Simulation summary

Within LAK on r2SCAN geometries, an O atom (bonded to 2 In and 2 Zn; 3.11 Å from the defect) at an O vacancy holding one H (charge +1; as H on metal; the missing O was bonded to 3 In and 1 Zn; nearest metals In at 2.1 Å, In at 2.3 Å, In at 2.4 Å, Zn at 2.4 Å and Zn at 3.0 Å) in amorphous-phase InGaZnO4 (remark: such values missed their lab check; a learned potential made the glass) is found to have a ¹⁷O C_Q of 3.72 MHz.